Simulation summary

compound & system & method & remark & E_segr vs the solute in its ground-state site in bulk Cu (<0 = bound) [eV] \\
\hline
in-plane Pt diffusion at the Cu(111)/TiN(111) coincidence interface (Ti-terminated TiN) & near-coincidence 4:3 cell, rotated through 30°, TiN layer under -2.4% and -2.4% in-plane strain & DFT-r2SCAN & this method missed its lab check; an idealized interface & -0.48 \\
Hf diffusion within the Σ5 symmetric tilt grain boundary with (210) boundary plane and [001] tilt axis in fcc Cu & - & RPBE & the same calculation in r2SCAN missed its lab check & -0.94 \\
Ag diffusion along the coincidence interface of Cu(111) with bcc Ta(110) & matched at 14:10 surface cells, rotated by 10.2°, Ta strained by 3.1% and -2.7% & DFT-PBEsol & the same calculation in r2SCAN missed its lab check; an idealized interface & -0.17 \\
O diffusion along the coincidence interface of Cu(111) with Ta-terminated trigonal Ta2N(0001) & near-coincidence 13:9 cell, rotated through 13.9°, Ta₂N layer under -1.2% and -1.2% in-plane strain & RPBE & the same calculation in r2SCAN missed its lab check; an idealized interface & -2.57 \\